Simulation summary

Within scalar-relativistic r2SCAN, an isolated pair of neutral Cl and Zr atoms (lowest electronic state found, relative to the separate atoms) (remark: not checked against measurements) is found to have an interaction energy ΔE$_{int}$ at 0.25 Å of 7471.2 eV, an interaction energy ΔE$_{int}$ at 0.3 Å of 4895.5 eV, an interaction energy ΔE$_{int}$ at 0.35 Å of 3405.0 eV, an interaction energy ΔE$_{int}$ at 0.4 Å of 2439.4 eV, an interaction energy ΔE$_{int}$ at 0.45 Å of 1736.9 eV and an interaction energy ΔE$_{int}$ at 0.5 Å of 1264.9 eV.